Simulation summary

Crystal & Case & Method & Remark & Nuclear quadrupole coupling constant C_Q of ²H [MHz] & EFG asymmetry parameter η \\
\hline
amorphous InGaZnO$_{4}$ with a low mass density of 4.75 g cm⁻³ & H atom (neighbours Ga at 1.56 Å (which has 3 O); nearest O at 2.71 and 2.83 Å) at interstitial H (charge -1; as H on metal; nearest metals Ga at 1.6 Å, Ga at 3.3 Å, Zn at 3.5 Å, Zn at 3.5 Å and Ga at 3.6 Å) & HSE06 on r²SCAN geometries & such values missed their lab check, which had only other elements; a learned potential made the glass; usually not the lowest form at this charge; includes a lasting rearrangement of the glass & 0.076 & 0.03 \\